When IrNbTaTi(110) (F-43m, cubic) (8.9 Å film) is calculated with PBEsol, the DOS within ~0.2 eV of E_F is 1.105 states/eV per atom.